DFT results

Formula & Symmetry & Method & Result \\
\hline
InTeS & Cmcm & r2SCAN+rVV10 & In 5s partial density of states at the Fermi level per eV per In atom 0.042; In 5p partial density of states at the Fermi level per eV per In atom 0.022; Te 5s partial density of states at the Fermi level per eV per Te atom 0.030; Te 5p partial density of states at the Fermi level per eV per Te atom 0.32; S 3p partial density of states at the Fermi level per eV per S atom 0.048 \\
orthorhombic Al$_{2}$NiCa & Cmcm, No. 63 & r2SCAN meta-GGA & Ca 3d partial density of states at the Fermi level per eV per Ca atom 0.38; Ni 3d partial density of states at the Fermi level per eV per Ni atom 0.33; Al 3p partial density of states at the Fermi level per eV per Al atom 0.42 \\
tetragonal AlNi$_{5}$Fe$_{2}$ & I4/mmm, No. 139 & r2SCAN meta-GGA & Fe 3d partial density of states at the Fermi level per eV per Fe atom 0.52; Ni 3d partial density of states at the Fermi level per eV per Ni atom 0.59; Al 3p partial density of states at the Fermi level per eV per Al atom 0.24 \\
Sr3Rh2O7 & I4/mmm & r2SCAN meta-GGA & Sr 4d partial density of states at the Fermi level per eV per Sr atom 0.056; Rh 4d partial density of states at the Fermi level per eV per Rh atom 1.29; O 2p partial density of states at the Fermi level per eV per O atom 0.26 \\
tetragonal Al$_{2}$LaSr$_{2}$O$_{7}$ & I4/mmm, No. 139 & r2SCAN meta-GGA & Sr 4d partial density of states at the Fermi level per eV per Sr atom 0.043; La 5d partial density of states at the Fermi level per eV per La atom 0.046; La 4f partial density of states at the Fermi level per eV per La atom 0.043; Al 3p partial density of states at the Fermi level per eV per Al atom 0.005; O 2p partial density of states at the Fermi level per eV per O atom 0.74 \\
tetragonal Sr$_{8}$Sb$_{5}$S & I$\bar{4}$, No. 82 & r2SCAN+rVV10 & Sr 4d partial density of states at the Fermi level per eV per Sr atom 0.22; Sb 5s partial density of states at the Fermi level per eV per Sb atom 0.005; Sb 5p partial density of states at the Fermi level per eV per Sb atom 1.06; S 3p partial density of states at the Fermi level per eV per S atom 0.055 \\
Cu3Au8Zn2 & Cmmm & r2SCAN meta-GGA & Cu 3d partial density of states at the Fermi level per eV per Cu atom 0.091; Au 5d partial density of states at the Fermi level per eV per Au atom 0.056; Zn 3d partial density of states at the Fermi level per eV per Zn atom 0.005 \\
tetragonal Zn$_{7}$PtLa$_{2}$ & P$\bar{4}$m2, No. 115 & r2SCAN meta-GGA & La 5d partial density of states at the Fermi level per eV per La atom 1.45; La 4f partial density of states at the Fermi level per eV per La atom 0.11; Pt 5d partial density of states at the Fermi level per eV per Pt atom 0.24; Zn 3d partial density of states at the Fermi level per eV per Zn atom 0.011 \\
orthorhombic Ca$_{3}$Si & Pnma, No. 62 & r2SCAN meta-GGA & Ca 3d partial density of states at the Fermi level per eV per Ca atom 0.18; Si 3p partial density of states at the Fermi level per eV per Si atom 0.13 \\
orthorhombic Cr$_{3}$MoV$_{2}$ & Cmmm, No. 65 & r2SCAN meta-GGA & V 3d partial density of states at the Fermi level per eV per V atom 0.83; Mo 4d partial density of states at the Fermi level per eV per Mo atom 0.35; Cr 3d partial density of states at the Fermi level per eV per Cr atom 0.52 \\
hexagonal FeNb$_{6}$As$_{2}$ & P$\bar{6}$2m, No. 189 & r2SCAN meta-GGA & Nb 4d partial density of states at the Fermi level per eV per Nb atom 0.77; Fe 3d partial density of states at the Fermi level per eV per Fe atom 0.80; As 4s partial density of states at the Fermi level per eV per As atom 0.019; As 4p partial density of states at the Fermi level per eV per As atom 0.13 \\
triclinic Ag$_{2}$PSe$_{5}$ & P1, No. 1 & r2SCAN+rVV10 & Ag 4d partial density of states at the Fermi level per eV per Ag atom 0.20; P 3p partial density of states at the Fermi level per eV per P atom 0.090; Se 4p partial density of states at the Fermi level per eV per Se atom 0.38 \\